Simulation summary

Q: What does DD-PBE0 on HSE06 geometries give for technetium replacing aluminum (Tc<sub>Al</sub>) in alpha-aluminum oxide (charge 0, spin 1, about C1 symmetry, nucleus: Al with 6 O at 1.83 to 1.98 Å, 3.27 Å from the atom with the most spin)?
A: The e²qQ/h of ²⁷Al is 2.43 MHz and the atomic spin population (Voronoi partitioning) is 0.004 electrons.

Q: What does PBEsol on HSE06 geometries give for the vacancy-yttrium pair (Vac<sub>Al</sub>–Y<sub>Al</sub>) in wurtzite aluminum nitride in P6<sub>3</sub>mc (charge 0, spin 3/2, about Cs symmetry, nucleus: Al with 4 N at 1.87 to 1.89 Å, 1.87 Å from the atom with the most spin, mean of 2 alike)?
A: The e²qQ/h of ²⁷Al is -3.24 MHz and the atomic spin population (Voronoi partitioning) is 0.002 electrons.